Q: What does harmonic transition-state theory on optB88-vdW//rev-vdW-DF2 give for the elementary step AlH(N(CH3)3)* → AlH* + N(CH3)3* over the Al/Sc-terminated Al3Sc(111) slab (remark: the same calculation in rev-vdW-DF2 missed its lab check on barriers)?
A: The log10 of the forward rate constant in s⁻¹ (200 °C) is 8.2, the log10 of the forward rate constant in s⁻¹ (300 °C) is 9.2, the log10 of the forward rate constant in s⁻¹ (400 °C) is 9.8 and the log10 of the backward rate constant in s⁻¹ (300 °C, per site at unit coverages) is 8.4.

Q: What does PBE0-D3(BJ) give for gaseous Ag(hfac)(C2Me2) (C2Me2: 2-butyne, hfac: hexafluoroacetylacetonato)?
A: The dipole moment is 7.12 D, the HOMO energy is -7.07 eV, the theoretical HOMO-LUMO gap is 5.14 eV, the zero-point energy is 399.9 kJ/mol, the standard entropy at 298 K is 618 J/(mol K) and the harmonic wavenumber of the strongest infrared band is 1186 cm-1.

Task: estimate the rev-vdW-DF2 result for Mo((CH3)3CN) adsorbed on Mo(110) precovered with 10.7 O per nm² (in-plane cell area 1.12 nm²) (remark: the layer rearranges into a higher form than its reference, and a lower one may exist; the layer has a lower arrangement that the search missed).
Answer: shortest bond from adsorbate Mo to surface Mo 2.32 Å, shortest bond from adsorbate N to surface Mo 2.16 Å, longest C-C bond length within the adsorbate 1.54 Å, Mo-N bond length within the adsorbate 1.98 Å and C-N bond length within the adsorbate 1.51 Å

Task: estimate the LDA result for Co at the (20-21)[1-210] symmetric tilt grain boundary in hcp Ru (substituting for Ru, 4.18 solute atoms per nm²) (remark: the functionals differ on the solute's moment).
Answer: magnetic moment of the Co solute 0.00 μB

Task: estimate the HSE06+rVV10 on r2SCAN+rVV10 geometries result for isolated Cr atom on a suspended pristine 1H-WS2 monolayer (remark: not checked against measurements; assumes that the spin changes freely).
Answer: barrier to pass through the sheet from where it lands 4.26 eV

Task: estimate the binary-encounter-Bethe (BEB) theory on Hartree-Fock orbitals with an ωB97M-V threshold result for gaseous nPr (name: propyl radical) (remark: not checked against measurements).
Answer: electron energy at the peak of the ionization cross section 74 eV

Task: estimate the rev-vdW-DF2 result for Ir(CH3NC(CH3)NCH2) adsorbed on Ir(111).
Answer: net Bader charge on the adsorbate -0.16 e, work function change on adsorption (one adsorbate per 1.03 nm²) -1.87 eV and highest harmonic wavenumber of the adsorbate 3078 cm-1

Q: What does transition-state theory on rev-vdW-DF2//r2SCAN+rVV10 give for the reaction O-H* + PCl3 → O-PCl2* + HCl on amorphous SiO2 surface bearing 4.1 OH groups per nm² (1.45 nm² supercell, gas pressure 10 Pa) (remark: not checked against measurements; one patch of a glass that a learned potential made; the slab has a lower form)?
A: The Arrhenius activation energy of desorption of the gaseous product (250 °C) is 0.24 eV and the log10 of the rate constant of desorption of the gaseous product in s⁻¹ (250 °C) is 12.9.

Q: What does r2SCAN on r2SCAN+rVV10 geometries give for the reaction Si-O + NH3 → Si-NH2 + H-O of one molecule with one Si-O bond in methyl-terminated OSG (SiCOH) with Me/Si ≈ 0.67 (Si27C18O45H54 cell) (one typical bond, r = 1.61 Å, θ(Si–O–Si) = 145°, nearest neighbors of attacked Si: 4 O, of leaving O: 2 Si) (remark: not checked against measurements; the glass is a bond-switching model)?
A: The energy of the molecule beside the bond before it reacts (relative to the free gas and the empty glass) is -0.19 eV.

Task: estimate the ωB97M-V//ωB97X-D3(BJ) result for the gas-phase dissociation InH(NEtMe)⁺ → In(NEtMe)⁺ + H (remark: not checked against measurements).
Answer: dissociation energy at 0 K 1.69 eV

Task: estimate the ωB97M-V//ωB97X-D3(BJ) result for loss of OAc from gas-phase ZrCl3(OAc)⁺ to form ZrCl3⁺ (remark: not checked against measurements).
Answer: dissociation energy at 0 K 2.93 eV

Task: estimate the CCSD(T)//ωB97X-D3(BJ) result for the gas-phase reaction e + PbS → Pb⁺ + S + 2e (remark: not checked against measurements).
Answer: thermochemical threshold energy at 0 K 10.80 eV